Computed values

According to PBEsol+DMFT, a neutral aluminum-on-tungsten antisite in cubic AlFeCrW [F$\bar{4}$3m, #216] (32-atom cell) has a largest long-lived d-shell local moment in the paramagnetic state of 1.424 Bohr magnetons and a largest instantaneous d-electron local moment of 2.294 Bohr magnetons.

According to HSEsol, monoclinic Y$_{3}$Ge$_{2}$Si$_{2}$ [C2/m, #12] has a calculated band gap of 0.00 eV.

At the SG4 level, the (100) surface of orthorhombic CdZn$_{2}$Te$_{3}$ [Cmc2$_{1}$, #36] (19.7 Å film) shows an ionization energy of 5.12 eV.

At the TASK level, the (110) surface of tetragonal AgBO$_{2}$ [I$\bar{4}$2d, #122] (14.8 Å film) shows an ionization energy of 5.55 eV.

At the PBEsol+DMFT level, CuAgMoTe4 [P222] shows a calculated band gap of 0.00 eV.

At the B3PW91 level, a substitutional tellurium impurity at the bromine site in tetragonal Rb$_{2}$SeBr$_{4}$ [I4/mmm, #139] (1 in 16) shows a calculated largest gap near E$_{F}$ of 1.883 eV, a calculated occupied-unoccupied gap of 1.883 eV, a total magnetization of the cell of 1 Bohr magnetons and a highest spin moment of any atom of 0.433 Bohr magnetons.

According to HSEsol, the (010) surface of monoclinic Cd$_{3}$S$_{2}$Se [Cc, #9] (3.6 Å film) has a calculated minimum direct band gap of 2.820 eV.

According to PET-OMAD-S (machine-learned potential), triclinic Al$_{9}$Pt$_{3}$Ir$_{3}$W$_{2}$Mo$_{7}$ [P1, #1] has a B$_{0}$ of 213 GPa.

At the r2SCAN+D4 level, the (110) surface of tetragonal ordered Ga$_{0.2}$Al$_{0.8}$N [I4/m, #87] (9.1 Å film) shows a surface energy γ of 2.51 J m⁻².

At the PBEsol level, orthorhombic Cu$_{6}$Pd$_{5}$Fe [Immm, #71] shows a magnetic moment per atom of 0.33 μB per atom.

At the LDA level, the (10-10) surface of PdSn [P63/mmc] (14.1 Å film) (remark: doubtful: it includes the strain energy of another functional's geometry) shows a surface energy γ of 1.11 J m⁻².

At the r2SCAN+SOC level, the (100) surface of tetragonal AgMg$_{2}$BaSi [I4mm, #107] (9.1 Å film) shows a surface energy γ of 0.85 J m⁻².